DFT results

Calculations on a neutral vacant zirconium site (Va_Zr) (site 1 of 2) in zirconium tantalum nitride (Zr3TaN4) (R-3m) (32-atom host supercell, chemical potentials taken from the elemental phases) with DFT-r2SCAN yield a formation energy of 2.38 eV.
Calculations on the (110) face of iron nitride (FeN4) (P-1) (t_film = 5.3 Å) with DFT-HSE06 (remark: doubtful) yield a theoretical electronic band gap of 0.55 eV.
With DFT-r2SCAN, we obtain for Ta2Ge (Pnma) a D(E) averaged from about 0.4 eV below to about 0.4 eV above EF of 0.358 states/eV per atom.
Calculations on Pt6CuNi3Al6 (I4mm) with EAM (force field) (remark: doubtful: it relaxed to a cell whose proportions differ from the given one's by over 8%) yield a Hill-averaged shear modulus GH of 53.50 GPa, a VRH Young's modulus of 144.5 GPa, a Γ-point frequency of the computational cell's topmost phonon branch of 346.9 1/cm, an energy relative to the composition-weighted average of Pt3Cu2Al3 and Pt3Ni2Al3 in their P4mm forms of 2.424 meV atom⁻¹, a Poisson's ratio (Voigt–Reuss–Hill average) of 0.351 and a polycrystalline P-wave velocity of 4.511 km s⁻¹.
With MACE-MPA-0+D3(BJ) (machine-learned potential), we obtain for aluminum niobium oxide (AlNbO4) (P2/c) a compression modulus of 190 GPa.
Calculations on an antimony-on-tellurium substitution (Sb_Te) in a sheet of Mo2SSe2Te (x_Sb = 25%) with N12-SX (remark: doubtful) yield an ionization energy of 5.51 eV.
With AM05, we obtain for Na2CdSiSe3S (Cm) a theoretical electronic band gap of 1.89 eV.
With SevenNet-l3i5 (machine-learned potential), we obtain for a neutral vacant zirconium site (Va_Zr) (site 1 of 3) in NO3Zr8 (C2/m) (36-atom host supercell, chemical potentials taken from the elemental phases) a formation energy of 1.59 eV.
Calculations on the Pt-Pd-Cu compound PtPd5Cu6 (Cmmm) with DFT-PBEsol (remark: without LO-TO splitting) yield a highest-frequency Γ mode without LO–TO splitting of 239 1/cm.
With revTPSS, we obtain for a barium-on-hafnium substitution (Ba_Hf) in HfO4Si (I4_1/amd) (on 1 of 8 sublattice sites) a net spin magnetization integrated over the cell of 2 μ_B and a largest local spin magnetic moment μ_spin of 0.184 μ_B.
Calculations on N2O6SbSr4Ta (Amm2) with DFT-HSE06 yield a theoretical electronic band gap of 4.03 eV.
With DFT-r2SCAN, we obtain for the (10-11) surface of V4W (R-3m) (10.6 Å film) a work function of 3.76 eV.
With DFT-r2SCAN, we obtain for neutral interstitial tellurium (Te_i) in magnesium cadmium mercury telluride (Mg2CdHg4Te7) (Cm) (42 atoms per supercell) a theoretical largest spacing between adjacent energy levels near the Fermi level of 0.390 eV and a theoretical energy gap between occupied and unoccupied states of 0.390 eV.
Calculations on a neutral aluminum-on-copper antisite defect (Al_Cu) in Al2Co2Cu2HfTi (P-4m2) (32 atoms per supercell) with rev-vdW-DF2 yield a D(E) averaged from about 0.4 eV below to about 0.4 eV above EF of 0.672 states/eV per atom.
With rMS-RPBEl, we obtain for the (010) surface of Nb2AsP (Imm2) (10.2 Å film) (remark: doubtful: it includes the strain energy of another functional's geometry) a surface formation energy of 2.35 J m-2.
Calculations on Ag2Al3 (R-3m) with PET-MAD-S 1.6 (machine-learned potential) yield an E_f of -0.03 eV/atom.